FrGdMnSe3 (francium gadolinium manganese selenide) (Cmcm) | r2SCAN+rVV10 | shortest Mn–Se distance 2.49 Å | shortest Gd–Se distance 2.90 Å | shortest Fr–Se distance 3.69 Å
Ta2Ru5ZnB2 (P4/mbm) | r2SCAN | g(EF) 0.46 per eV per atom
Cs2RbCo(CN)6 (P21/c) | r2SCAN | B/G 3.08 | P-wave velocity VP 2.92 km/s | S-wave velocity VS 1.39 km/s | average speed of sound 1.56 km/s | θ_Debye 165 K | κL,min 0.40 W/(m K)
Ba5SrAu5 (C2/m) | r2SCAN | average Bader charge of Ba 1.11 e | average Bader charge of Sr 1.39 e | average Bader charge of Au -1.39 e
CrPd9Cu2 (P4/mmm) | r2SCAN | EFG Vzz (Cr) 0.97 ×10²¹ V/m² | (Vxx − Vyy)/Vzz at the Cr site 0.00 | size of the Cr NMR quadrupolar coupling CQ 3.51 MHz | Cr NQR frequency ν_NQR (highest line) 1.75 MHz | EFG Vzz (Cu) 0.12 ×10²¹ V/m² | (Vxx − Vyy)/Vzz at the Cu site 0.00
Zr2PdSb3 (zirconium palladium antimonide) (P-4m2) | r2SCAN | bulk resistivity times mean free path along the axis where the product is largest 75.7 ×10⁻¹⁶ Ω m²
Cr4PuSe8 (chromium plutonium selenide) (R-3m) | r2SCAN | average Bader charge of Cr 1.25 e | average Bader charge of Pu 1.78 e | average Bader charge of Se -0.85 e
CASN (CaAlSiN3) (P21) | r2SCAN | B/G 1.80 | P-wave velocity VP 9.88 km/s | S-wave velocity VS 5.58 km/s | average speed of sound 6.21 km/s | θ_Debye 814 K | κL,min 2.3 W/(m K)